r²SCAN with half a core hole run on amorphous Ga-Zn-O with Ga:Zn = 5:1, O atom (of a hydroxyl; neighbours Ga at 1.89 Å (which has 4 O), Ga at 1.90 Å (4 O); H at 0.991 Å; 0.99 Å from the defect) at interstitial H (charge +1; as a hydroxyl; nearest metals Ga at 2.4 Å, Ga at 2.5 Å, Ga at 2.7 Å, Ga at 3.1 Å and Ga at 3.4 Å), broadening of 1 eV, energy axis shifted so the ZnO peak matches experiment (remark: not checked against measurements; a learned potential made the glass; includes a lasting rearrangement of the glass) finished: oxygen K-edge photoabsorption cross section at peak 1 of 3 = 0.81 Mb, σ_peak (O K-edge, 2nd of 3 peaks) = 1.59 Mb, O K-edge XANES peak cross-section (peak 3 of 3) = 0.82 Mb
LAK with a full core hole on r²SCAN geometries run on low-density a-InGaZnO₄ model with ρ = 5.24 g·cm⁻³, O atom (neighbours Ga at 1.81 Å (which has 4 O), Zn at 1.87 Å (3 O), Zn at 1.98 Å (4 O)), non-defective cell, melt-quench realization 6, spectrum broadened by 1 eV, photon energies calibrated using the experimental ZnO peak (remark: not checked against measurements; a learned potential made the glass) finished: oxygen K-edge photoabsorption cross section at peak 1 of 3 = 1.06 Mb, σ_peak (O K-edge, 2nd of 3 peaks) = 1.06 Mb, O K-edge XANES peak cross-section (peak 3 of 3) = 0.58 Mb
LAK with a full core hole on r²SCAN geometries run on amorphous In-Ga oxide (In:Ga = 1:5), O atom (neighbours Ga at 1.78 Å (which has 4 O), Ga at 1.79 Å (4 O); 3.26 Å from the defect) at an O vacancy (charge 0; the missing O was bonded to 1 In and 2 Ga; nearest metals Ga at 1.4 Å, In at 2.0 Å, Ga at 2.7 Å, Ga at 2.9 Å and Ga at 3.3 Å), 1 eV broadening, energy scale calibrated to ZnO's measured peak (remark: not checked against measurements; a learned potential made the glass) finished: oxygen K-edge photoabsorption cross section at peak 1 of 3 = 0.94 Mb, σ_peak (O K-edge, 2nd of 3 peaks) = 0.41 Mb, O K-edge XANES peak cross-section (peak 3 of 3) = 0.45 Mb
LAK with a full core hole on r²SCAN geometries run on amorphous Ga-Zn oxide (Ga:Zn = 2:1), O atom (neighbours Ga at 1.84 Å (which has 4 O), Ga at 1.85 Å (5 O), Zn at 2.09 Å (4 O)), defect-free, quenched sample 4, 1 eV broadening, energy scale calibrated to ZnO's measured peak (remark: not checked against measurements; a learned potential made the glass) finished: oxygen K-edge photoabsorption cross section at peak 1 of 3 = 1.06 Mb, σ_peak (O K-edge, 2nd of 3 peaks) = 0.70 Mb, O K-edge XANES peak cross-section (peak 3 of 3) = 0.46 Mb